the reaction HI* → H* + I* on Ru(0001) precovered with 2.5 acac per nm², 1.59 nm² cell, acac: acetylacetonate by optB88-vdW//rev-vdW-DF2 (remark: not checked against measurements; an adsorbed state may be short-lived; only a state on top of the layer, and a chemisorbed one may have been missed) => surface reaction energy ΔE, each adsorbate in its own cell -2.39 eV
Al(N(CH₃)₂)2(EtCp)* → Al(N(CH₃)₂)2* + EtCp* on Al/Ru-terminated RuAl(110) by optB88-vdW//rev-vdW-DF2 (remark: this method puts whole depositions too far uphill; an adsorbate's ring lies on the surface, and has nearly left its metal) => surface reaction energy ΔE, each adsorbate in its own cell 0.19 eV
H-covered GaN(0001)-2×2 with N adatoms, reaction NH2(g) + H* → NH3(g) (abstraction by a radical) at a surface N adatom, 1.05 nm² cell by r²SCAN+rVV10 (remark: not checked against measurements) => reaction energy ΔE, separated reactants → separated products 0.04 eV
TiBr₄_ads + H_ads → TiBr₃_ads + HBr_ads on mixed Si/Ti-terminated C54-TiSi₂(131) (a < b < c) by rev-vdW-DF2 (remark: this method puts whole depositions too far uphill) => surface reaction energy ΔE, each adsorbate in its own cell 0.82 eV
reaction Al(C2H5)(dmap)* → Al(C2H5)* + dmap* on Al/Cu-terminated θ-CuAl2(101), dmap: 1-dimethylamino-2-propoxide by RPBE//rev-vdW-DF2 (remark: this method puts whole depositions too far uphill) => surface reaction energy ΔE, each adsorbate in its own cell 0.47 eV
elementary step RhCl(CO)* + * → Rh(CO)* + Cl* on Rh(100) by rev-vdW-DF2 (remark: this method puts whole depositions too far uphill) => surface reaction energy ΔE, each adsorbate in its own cell -0.02 eV
CH₃* ⟶ CH₂* + H* on a 15.8 nm⁻² Si-precovered, Si-terminated PtSi(011) surface (b < a < c), 1.58 nm² of surface per periodic cell by r²SCAN+rVV10//rev-vdW-DF2 (remark: not checked against measurements; the surface itself rearranges; the layer rearranges into a lower form than its reference; an adsorbed state may be short-lived; the search may have missed a lower arrangement of the layer) => surface reaction energy ΔE, each adsorbate in its own cell 0.14 eV
non-crystalline GeSe, reaction Ge-Se + NH3 → Ge-NH2 + H-Se of one molecule with one Ge-Se bond, on average for 3 bonds taken as representative by r²SCAN+rVV10 (remark: this method missed its lab check on reaction energies; a learned potential made the glass; many such bonds gave no path; at some sites the attacked bond doesn't fully break) => product-state energy with the free molecule plus empty glass as the zero of energy (negative = more stable) 1.26 eV